Computed values

Within DFT (PBEsol), GaInLa2O6 (space group R3) is found to have a volume of 13.9 Å³ per atom.
Within B3LYP, AlGaN2O8 (space group C2) is found to have a calculated smallest direct gap of 6.520 eV.
Within DFT (PBEsol), HgSeTe2Zn2 (space group P3m1) (-1.2% isotropic strain within the (0001) plane) is found to have a lattice constant a of 4.240 Å, a lattice constant c of 10.68 Å, a density of 6.645 g/cm³, a mean distance to the nearest neighbour of 2.568 Å, a shortest distance from Te to its first shell of neighbours of 2.613 Å and a longest distance from Te to its first shell of neighbours of 2.757 Å.
Within DFT (PBE), AlGaP2 (space group P-4m2) (-2.25% axial strain in the [110] direction) is found to have a lattice constant a of 3.869 Å, a lattice constant c of 5.540 Å, a density of 3.178 g/cm³, a mean distance to the nearest neighbour of 2.378 Å, a shortest distance from Al to its first shell of neighbours of 2.376 Å and a longest distance from Al to its first shell of neighbours of 2.376 Å.
Within PBE+U, EuGa3Zn (space group Pm-3m) is found to have a lattice constant a of 6.767 Å.
Within DFT (LDA), Au4C2Ge (space group R3m) is found to have a density of states within about 0.2 eV of the Fermi level of 0.404 states/eV per atom.
Ba3ZrTi2O9 (space group Cmmm) (+1.6% uniaxial strain along [100]) was studied in DFT (PBE), where its hole mass (harmonic mean over directions) equals 1.335 m_e, its energy relative to the unstrained cell equals 2.574 meV/atom and its uniaxial stress, positive in tension equals 3.901 GPa.
Within DFT (LDA), Br6CdCs2Pb (space group Pmm2) (+2.4% axial strain in the [010] direction) is found to have a volume of 35.4 Å³ per atom.